First-principles data

With MACE-MPA-0 (machine-learned potential), we obtain for ordered Hf2In0.5Al0.5 (P-6m2, hexagonal) an energy of formation of -0.17 eV per atom.

Calculations on gamma′-Fe3NPt with TPSS yield an energy of formation of -0.15 eV per atom.

With PET-MAD-S 1.6 (machine-learned potential), we obtain for Lu2C3N6 (R-3c) an energy of formation of -0.96 eV per atom.

With MACE-MPA-0 (machine-learned potential), we obtain for Hg2Pb4SnTe7 (R3m, rhombohedral) an energy of formation of -0.29 eV per atom.

With DFT-PBEsol, we obtain for AsB2In2P3 (P-4m2, tetragonal) an energy of formation of 0.08 eV per atom.

Calculations on AlPt4Zn3 (I4/mmm, tetragonal) with DFT-HSE06 yield an energy of formation of -0.86 eV per atom.

With PET-OMAD-S (machine-learned potential), we obtain for Mg3Pd6Sc2Zr (Immm, orthorhombic) an energy of formation of -0.79 eV per atom.

With DFT-HSE06, we obtain for AlAsGa3NSb2 (Pm, monoclinic) an energy of formation of -0.19 eV per atom.

Calculations on ordered ZnS0.625Te0.375 (P3m1, trigonal) with PET-MAD-S 1.6 (machine-learned potential) yield an energy of formation of -0.79 eV per atom.

With DFT-PBEsol, we obtain for Ag7Ba4Cu (Fmm2, orthorhombic) an energy of formation of -0.20 eV per atom.

With DFT-PBEsol, we obtain for KGaTe2 (I4/mcm) an energy of formation of -0.67 eV per atom.

Calculations on Hf2CuSn (P4/mmm) with DFT-PBEsol yield an energy of formation of -0.23 eV per atom.

With DFT (LDA), we obtain for AlTaSe4 (P2/c) (remark: doubtful: it includes the strain energy of another functional's geometry) an energy of formation of -0.66 eV per atom.

Calculations on Mo3V2Zr (Cmmm, orthorhombic) with DFT-HSE06 (remark: doubtful: it includes the strain energy of another functional's geometry) yield an energy of formation of 0.04 eV per atom.

Calculations on AsSc2Se (Pmmn, orthorhombic) with DFT-r2SCAN yield an energy of formation of -1.77 eV per atom.

With DFT-r2SCAN, we obtain for In4AuCu (I422) an energy of formation of -0.11 eV per atom.

Calculations on NbRu5 (Cmmm, orthorhombic) with SevenNet-l3i5 (machine-learned potential) yield an energy of formation of -0.01 eV per atom.

Calculations on Au4ScZn3 (P4/mmm, tetragonal) with PET-OMAD-S (machine-learned potential) yield an energy of formation of -0.40 eV per atom.

Calculations on MoN8Sc4W (F222, orthorhombic) with r²SCAN+SOC yield an energy of formation of -1.31 eV per atom.

With DFT (LDA), we obtain for AsF5Na2 (I4mm, tetragonal) an energy of formation of -2.52 eV per atom.

Calculations on I6In2Pb (R3, rhombohedral) with vdW-DF3-opt2 yield an energy of formation of -0.81 eV per atom.

Calculations on AlAsGaInSb2 (Cc, monoclinic) with DFT-r2SCAN yield an energy of formation of -0.31 eV per atom.

With rev-vdW-DF2, we obtain for AgCuGeHgTe4 (I-4, tetragonal) (remark: doubtful: it includes the strain energy of another functional's geometry) an energy of formation of -0.05 eV per atom.

As measured, Al2S3 (P61) has a formation enthalpy of -724 kJ/mol (single crystal, 298 K). Calculations on aluminium sulphide (Cc, monoclinic) with PET-OMat-S (machine-learned potential) yield an energy of formation of -1.06 eV per atom.

Calculations on Li2LuBiTe4 (P2/m) with SCAN (remark: doubtful: it includes the strain energy of another functional's geometry) yield an energy of formation of -0.93 eV per atom.

With WC, we obtain for Si4TaV (Cm, monoclinic) (remark: doubtful: it includes the strain energy of another functional's geometry) an energy of formation of -0.15 eV per atom.

With DFT-r2SCAN, we obtain for IrNiTa10 (P-1, triclinic) an energy of formation of -0.17 eV per atom.

Calculations on Ge7Pb (I-42m, tetragonal) with PET-OMat-S (machine-learned potential) yield an energy of formation of 0.09 eV per atom.

With MACE-MPA-0 (machine-learned potential), we obtain for GaGd3O (Pm-3m, cubic) (remark: not the ground state) an energy of formation of -1.44 eV per atom.

Calculations on AlGa2PSb2 (P3m1, trigonal) with PET-OMat-S (machine-learned potential) yield an energy of formation of -0.17 eV per atom.

With DFT (LDA), we obtain for Pb2S3SeSn2 (Pmmm, orthorhombic) an energy of formation of -0.55 eV per atom.

With DFT-PBEsol, we obtain for Ru2PtNi (Cmmm) an energy of formation of 0.15 eV per atom.